- the aqueous equilibrium [TiO(OH)4]²⁻ + C7H6O3 ⇌ [Ti(C7H4O3)(OH)4]²⁻ + H2O, ligand, in any protonation state: salicylate: PBE0-D3(BJ)/SMD//B3LYP-D4 with 12 explicit outer waters (remark: not checked against measurements, and ωB97M-V/SMD's mean absolute error on binding constants is 2.5 log units) logarithmic equilibrium constant log K at 25 °C 10.7
- reaction [Zr(OH)₂(H₂O)₆]²⁺ + C₄H₆O₅ ⇌ [Zr(C₄H₄O₅)(H₂O)₅]²⁺ + 3 H₂O in aqueous solution, ligand, in any protonation state: L-malate: ωB97M-V/SMD//B3LYP-D4 with no outer waters (remark: not checked against measurements, and ωB97M-V/SMD's mean absolute error on binding constants is 9.3 log units) logarithmic equilibrium constant log K at 25 °C 7.4, standard Gibbs energy of reaction (Δ_rG°) at 25 °C -42.1 kJ mol⁻¹
- the aqueous equilibrium [TaO(OH)4(H2O)]⁻ + C6H6O ⇌ [Ta(C6H5O)(OH)5]⁻ + H2O, ligand, in any protonation state: phenolate: ωB97M-V/C-PCM//B3LYP-D4 with no outer waters (remark: not checked against measurements, and ωB97M-V/SMD's mean absolute error on binding constants is 9.3 log units) logarithmic equilibrium constant log K at 25 °C 3.3